4H-SiC in P63mc, interstitial C, 4H polytype, charge -1, spin 1/2, about Cs symmetry, nucleus: C with 4 Si at 1.82 to 1.92 Å, 3.7 Å from the atom with the most spin, mean of 2 alike
functional: HSE
isotropic ¹³C hyperfine coupling constant: 10.4 MHz
dipolar part of the ¹³C hyperfine interaction, (A∥ − A_iso)/2: 1.98 MHz
N↑ − N↓ in the atom's Voronoi cell: 0.018 electrons
spin-up minus spin-down s occupation in the atom's PAW sphere: 0.002 electrons
net p-electron spin within the atom's projector augmented-wave sphere: 0.008 electrons